Computed values

1. AsSeF in P21/c: r2SCAN+rVV10 shear modulus G 12 GPa, Young's modulus of elasticity 29 GPa
2. LaCuO2 in P63/mmc: r2SCAN meta-GGA shear modulus G 27 GPa, Young's modulus of elasticity 74 GPa
3. CaIn2I4 in Pnma: r2SCAN meta-GGA shear modulus G 7 GPa, Young's modulus of elasticity 17 GPa
4. silicon disulfide (SiS2) in C2/c: r2SCAN meta-GGA shear modulus G 14 GPa, Young's modulus of elasticity 34 GPa
5. BaLa3S4 in P63/mmc: r2SCAN+rVV10 shear modulus G 38 GPa, Young's modulus of elasticity 97 GPa
6. Ni2PtRhO8 in P2/m: r2SCAN meta-GGA shear modulus G 112 GPa, Young's modulus of elasticity 283 GPa
7. WMoO6 in P21/c: r2SCAN+rVV10 shear modulus G 40 GPa, Young's modulus of elasticity 94 GPa
8. HgPt4Te3 in P63/mmc: r2SCAN meta-GGA shear modulus G 13 GPa, Young's modulus of elasticity 34 GPa